DFT-PBEsol run on NbGdO₄ [P2/c, No. 13], (001) facet, 10.6 Å film finished: mean nearest-neighbor separation = 1.945 Å, film thickness t from the outermost nuclear positions = 9.955 Å, shortest interatomic distance = 1.824 Å
DFT (r2SCAN) run on Zn₄LaMg₈ [C2/m, No. 12], lithium on the magnesium site (LiMg) (12-fold site), 1 in 16 finished: substitution energy = -0.05 eV